Simulation summary

Fe5Pt5Pd2, (100) film, about 12 Å thick (on the ordered crystal's own axes), with Ni for the outermost Fe by r2SCAN => net spin moment 1.35 Bohr magnetons per atom
In2S3 (indium sulfide) (space group Cc, no. 9) by HSE03 => median photon energy hν for optical transitions 6.360 eV
Sc2SiSe(10-10) surface (space group R-3m, no. 166), slab thickness = 10.9 Å by r2SCAN => mean NN distance 2.625 Å, z_max − z_min of the slab's atomic positions 10.10 Å, shortest interatomic distance 2.478 Å
intermetallic TiIrCoAl (space group F-43m, no. 216), copper replacing iridium (Cu_Ir), site fraction 1/8 by r2SCAN => substitution energy 2.20 eV
intermetallic LaCu5 (space group F-43m, no. 216), neutral missing copper atom (v_Cu) (6-fold site), La-rich limit, 24-atom supercell by PBEsol => defect formation enthalpy ΔH_f 0.65 eV
hexagonal close-packed Ru(10-11) surface, slab thickness = 4.1 Å by r2SCAN+D3(BJ)-ATM => surface energy γ 3.21 J/m^2
Mg6CdZnO8 (magnesium cadmium zinc oxide) (space group C2/m, no. 12), neutral fluorine in an interstitial position (F_i), simulation box of 32 atoms by LDA => theoretical highest occupied to lowest unoccupied eigenvalue gap 0.947 eV
La10N2O4Se7S (space group Cm, no. 8) by PBEsol => conduction-band effective mass 1.20 m₀
gamma-Ni, arsenic on a lattice site (As_Ni), site fraction 1/27 by r2SCAN (remark: doubtful) => net spin magnetisation per cell 17.6 Bohr magnetons
intermetallic Mg15Mn (space group P-6m2, no. 187), neutral missing magnesium atom (v_Mg) (site 5 of 5), simulation box of 48 atoms by rMS-RPBEl (remark: doubtful) => net spin magnetisation per cell 12.31 Bohr magnetons
InAl2N2P (space group Cm, no. 8), neutral missing phosphorus atom (v_P) (next to 4 Al), 36-atom supercell, referenced to the pure elements by PBEsol (remark: doubtful) => defect formation enthalpy ΔH_f 3.00 eV
intermetallic Sc3NiCu2(010) surface (space group Cmmm, no. 65), slab thickness = 6.7 Å by PBEsol => surface energy γ 1.47 J/m^2